According to r²SCAN, MgBe2H6 (C2/c) has a computed smallest direct gap of 5.46 eV.
At the HSE06 level, YbSbO4 (Cmmm) shows a computed band gap of 3.21 eV.
At the r²SCAN level, K2BiTaO6 (R-3m) shows a computed band gap of 0.28 eV.
At the r²SCAN+D4 level, Zn2P2S6 (zinc phosphorus trisulfide) (C2/m) shows a magnetic moment per atom of 0.00 Bohr magnetons per atom.
According to r²SCAN, GdCuOSe (P4/nmm) has an atomic volume of 16.7 Å³ per atom.
According to r²SCAN+D4, As2O3 (arsenic trioxide) (C2) has a formation enthalpy of -1.26 eV per atom. In experiments on As2O3 (monoclinic (claudetite), P21/c), the formation enthalpy is -654.8 kJ/mol (298 K).
According to HSEsol, YCuSe2 (P21/c) has a computed band gap of 1.80 eV.
At the the filling of voids (a learned potential's choice of filling) level, LiMn(CO3)2 (P-1) (element: Li) shows an inserted Li per f.u. of 1.
At the PBE level, YUB8 (Cmmm) shows a maximum atomic magnetic moment μ_max of 1.24 Bohr magnetons, a magnetisation μ_0M of 0.00 T, a spin polarization ratio at the Fermi energy (absolute value) of 0.0 % and an energy gain of the FM state over the most stable alternative spin configuration of -6 meV per magnetic atom.
At the HSE06, on the structure from HSE06, of the electrons alone level, CaCu2S2 (P-3m1) shows a refractive index n (HSE06) of 2.514 and a Δn (HSE06) of 0.032.
At the r²SCAN level, Be6CN3 (R-3) shows a computed band gap of 3.01 eV.
At the r²SCAN level, Zr2TiNS2 (P63/mmc) shows a formation enthalpy of -1.77 eV per atom.
According to r²SCAN, BaPdS2 (Cmcm) has a magnetic moment per atom of 0.00 Bohr magnetons per atom.
At the HSE06 level, CsBa2I5 (P21/c) shows a computed band gap of 4.63 eV.
According to PBE, ScRu2B3 (Cmcm) has a density of 7.28 g/cm3, a decomposition energy (negative if stable) of -15 meV/atom, a cohesive energy (E_coh) of 6.69 eV per atom and a total DOS at the Fermi energy of 0.33 per eV per atom.
According to r²SCAN, Cs3Fe4(PO4)4 (P1) has a formation enthalpy of -2.15 eV per atom.